DFT results

According to LAK, the sodium magnesium aluminum phosphide NaMg$_4$AlP$_4$ (space group No. 12) has an enthalpy of formation of -0.75 eV/atom.

At the PBEsol level, NaNO$_3$ (space group No. 9) shows an enthalpy of formation of -1.02 eV/atom. In the lab, NaNO3 (R-3c) shows a formation enthalpy of -467.9 kJ/mol (298 K).

According to r2SCAN+rVV10, the rubidium niobium sulfide RbNbS$_3$ (space group No. 36) has an enthalpy of formation of -1.28 eV/atom.

According to r²SCAN, the rubidium calcium hydride Rb$_2$CaH$_4$ (space group No. 139) has an enthalpy of formation of -0.43 eV/atom.

At the r²SCAN level, the tantalum nickel silicide Ta$_4$NiSi (space group No. 124) shows an enthalpy of formation of -0.44 eV/atom.

According to HSE06, BaSrS2 (space group R-3m) has an enthalpy of formation of -2.31 eV/atom.

According to PBEsol, BiCa4AsI2 (space group R-3m, #166) has an enthalpy of formation of -1.28 eV/atom.

At the r2SCAN+rVV10 level, Li2TiBr6 (space group P-31m) shows an enthalpy of formation of -1.51 eV/atom.

At the r²SCAN level, K$_2$TeS$_2$ (space group No. 44) shows an enthalpy of formation of -0.94 eV/atom.

At the r2SCAN+rVV10 level, TlSbSe$_2$ (space group No. 166) shows an enthalpy of formation of -0.38 eV/atom.

At the r²SCAN level, intermetallic NaGa$_3$ (space group No. 119) shows an enthalpy of formation of -0.08 eV/atom.

According to LAK, NaCaCuO2 (space group I4mm) has an enthalpy of formation of -1.96 eV/atom.

At the r2SCAN+D3 level, SbF3 (space group Imm2) shows an enthalpy of formation of -2.48 eV/atom. Measurements on SbF3 (Ama2) find a formation enthalpy of -2.37 eV/atom (298 K).

According to r²SCAN, the cobalt nickel beryllium silicide CoNiBeSi (space group No. 166) has an enthalpy of formation of -0.49 eV/atom.

According to r²SCAN, the palladium platinum hydride Pd$_2$PtH$_2$ (space group No. 71) has an enthalpy of formation of -0.01 eV/atom.

At the r²SCAN level, the zirconium boride Zr$_2$B (space group No. 166) shows an enthalpy of formation of -0.50 eV/atom.